Computed values

Crystal, Space group, System, Theory, Remark, "Change in formation energy at a hydrostatic volume change of -1.5% (charge -1, Fermi level at the valence band top) [meV]", "Change in formation energy at a hydrostatic volume change of +1.5% (charge -1, Fermi level at the valence band top) [meV]", "Change in formation energy at -2% biaxial strain in the (001) plane (charge -1, Fermi level at the valence band top) [meV]", "Change in formation energy at +2% biaxial strain in the (001) plane (charge -1, Fermi level at the valence band top) [meV]", "Change in formation energy at -1% strain under uniaxial stress along [100] in the most favourable orientation (charge -1, Fermi level at the valence band top) [meV]", "Change in formation energy at +1% strain under uniaxial stress along [100] in the most favourable orientation (charge -1, Fermi level at the valence band top) [meV]"
α-quartz SiO2, P3221, "Ga on Si's site next to N on O's site, in its lowest form at each charge", HSE, the supercell may bias an open shell's anisotropy; not checked against measurements, 38, -38, 114, -123, 9, -55